| Crystal | Space group | Case | Method | Remark | Distance between the Na-Cl neighbours that the load stretches most (at 28% shear strain) [Å] | Distance between the Na-Cl neighbours that the load stretches most (at 31.5% shear strain) [Å] | Distance between the Na-Cl neighbours that the load stretches most (at 35% shear strain) [Å] | Distance between the Na-Cl neighbours that the load stretches most (at 38.5% shear strain) [Å] | Distance between the Na-Cl neighbours that the load stretches most (at 42% shear strain) [Å] | Distance between the Na-Cl neighbours that the load stretches most (at 45.5% shear strain) [Å] |
|---|---|---|---|---|---|---|---|---|---|---|
| NaCl (sodium chloride) | No. 225 | in shear on (111) along [11-2], other stresses relaxed | r2SCAN | past the first instability in r2SCAN | 3.053 | 3.101 | 3.150 | 3.202 | 3.257 | 3.315 |